Simulation summary

* Mg2Cd3Se2Te3 (space group Imm2), at 4 GPa: GGA-PBEsol mean atomic volume 28.8 Å³/atom
* Cs2Li4PSb (space group Pmm2): PBEsol+D3(BJ)+SOC mean atomic volume 25.5 Å³/atom
* orthorhombic In2GaBP4 (space group Amm2, orthorhombic): r²SCAN mean atomic volume 20.4 Å³/atom
* monoclinic AlGa3NAs3 (space group Cm, monoclinic): HSEsol mean atomic volume 19.0 Å³/atom
* monoclinic BiInTl3Ba4As3 (space group Cm, monoclinic): GGA-PBEsol mean atomic volume 34.1 Å³/atom
* orthorhombic AlCuMg (space group Imma, orthorhombic): GGA-PBEsol mean atomic volume 15.5 Å³/atom
* rhombohedral CaBaF2 (space group R-3m, rhombohedral), -0.8% strain applied along the [11-20] axis: SevenNet-l3i5+D3(BJ) (machine-learned potential) mean atomic volume 25.2 Å³/atom
* CoCu5 (space group P4/mmm), +1.5% uniaxial strain along [001]: MEAM (force field) mean atomic volume 11.8 Å³/atom
* orthorhombic Cd2Mg2SSe2Te (space group Amm2, orthorhombic): r²SCAN mean atomic volume 28.2 Å³/atom
* PtAu4 (space group I4/m), +1.5% biaxial strain in the (100) plane: PET-OMAD-S (machine-learned potential) mean atomic volume 16.6 Å³/atom
* cubic BaO (barium monoxide) (space group F-43m, cubic): LDA mean atomic volume 24.4 Å³/atom
* L12 Ni3Pt: r2SCAN+rVV10 mean atomic volume 11.8 Å³/atom
* tetragonal In2AgLiS4 (space group I-4, tetragonal): HSE mean atomic volume 23.8 Å³/atom
* trigonal Mo2WSe2Te4 (space group P3m1, trigonal), under biaxial strain of +2% in the (0001) plane: SCAN+rVV10 mean atomic volume 25.1 Å³/atom
* orthorhombic CuIr2Mg3 (space group Cmmm, orthorhombic): mBEEF mean atomic volume 14.5 Å³/atom
* Rb3K3Hg3Te2Se (space group Imm2), at 3 GPa: SevenNet-l3i5+D3(BJ) (machine-learned potential) (remark: doubtful: it relaxed to a cell whose proportions differ from the given one's by over 8%) mean atomic volume 31.4 Å³/atom